| Crystal | Symmetry | System | Functional | Remark | Result |
|---|---|---|---|---|---|
| In$_2$Ga$_3$AlP$_6$ | P3m1, No. 156 | on the lattice of In2Ga3AlAs6 | r2SCANh | - | calculated lowest direct bandgap 1.279 eV |
| NbMoSe$_2$Te$_2$ | P$\bar{6}$m2, No. 187 | -2% biaxial strain in the (0001) plane | optB88-vdW | - | atomic volume 24 Å³/atom |
| CdHg2Zn5S8 | Pm | - | GGA-PBE | - | conduction-band effective mass 0.15 m_e |
| Ta5NbN6 | Cm | +3% uniaxial strain along [100] | r²SCAN | - | total energy per atom referenced to zero strain 13.96 meV atom⁻¹; tension-positive uniaxial stress 13.01 GPa |
| Fe$_3$TlS$_3$ | P6$_3$/m, No. 176 | - | GGA-PBE | - | ΔE$_f$ -0.4 eV per atom |
| K$_5$NaSe$_3$ | P$\bar{6}$2m, No. 189 | - | r²SCAN | doubtful: it includes the strain energy of another functional's geometry | ΔE$_f$ -1.1 eV per atom |
| MgAl | R$\bar{3}$m, No. 166 | +1.5% uniaxial strain along [1-100], other dimensions held | PBE+D3(BJ) | - | mean density of states in a window of roughly ±0.2 eV centred on E$_F$ 0.412 states/eV per atom; ⟨v$_F$⟩ 11.77 10⁵ m/s |
| LiTaP3O10H | C2 | - | GGA-PBEsol | - | mass per unit volume 3.287 g/cm³; average nearest-neighbour interatomic distance 1.543 angstrom; a 8.672 angstrom; b-axis lattice constant 9.890 angstrom; c-axis length 6.325 angstrom; angle between the a and c axes of the conventional cell 124.6 ° |